DFT (r2SCAN) gives LuInC3N6 (space group R3) a ΔEf of -0.45 eV/atom.
rSCAN gives tetragonal Ti2Mo2Cu (space group I4/mmm, #139) (remark: doubtful: it includes the strain energy of another functional's geometry) a ΔEf of -0.12 eV/atom.
PET-MAD-S 1.6 (machine-learned potential) predicts that tetragonal Mg2CdZn2Te5 (space group I-4m2, #119) has a ΔEf of -0.78 eV/atom.
AM05 predicts that tetragonal ZrHfRu (space group I4mm, #107) (remark: doubtful: it includes the strain energy of another functional's geometry) has a ΔEf of -0.41 eV/atom.
hybrid DFT (HSE06) gives trigonal Ti2RhAl3 (space group P3m1, #156) a ΔEf of -0.40 eV/atom.
optB86b-vdW gives monoclinic MgZn5S2Se4 (space group Cm, #8) (remark: doubtful: it includes the strain energy of another functional's geometry) a ΔEf of -0.85 eV/atom.
SG4 gives cubic SrCaPtAu (space group F-43m, #216) a ΔEf of -0.62 eV/atom.
TM gives rhombohedral Ga3Al2P4Sb (space group R3m, #160) (remark: doubtful: the cell isn't fully relaxed) a ΔEf of -0.33 eV/atom.
PET-OMAD-S (machine-learned potential) gives monoclinic GeSn4C (space group Cm, #8) a ΔEf of 0.39 eV/atom.
DFT (LDA) predicts that tetragonal SrCa3S4 (space group P4/mmm, #123) has a ΔEf of -2.32 eV/atom.
PET-OMat-S (machine-learned potential) gives orthorhombic TiMo2Ni9 (space group Fmmm, #69) a ΔEf of -0.20 eV/atom.
optPBE-vdW gives TiTa2Ge6 (space group C222) a ΔEf of -0.23 eV/atom.
hybrid DFT (HSE06) gives monoclinic In4NSbAs2 (space group Pm, #6) a ΔEf of -0.05 eV/atom.
DFT (LDA) predicts that monoclinic GaAlIn2N4 (space group Pc, #7) (remark: doubtful: it includes the strain energy of another functional's geometry) has a ΔEf of -0.73 eV/atom.
vdW-DF3-opt2 predicts that tetragonal SnGe7 (space group I-42m, #121) has a ΔEf of 0.18 eV/atom.
BEEF-vdW gives orthorhombic In5As3Sb2 (space group Imm2, #44) a ΔEf of -0.16 eV/atom.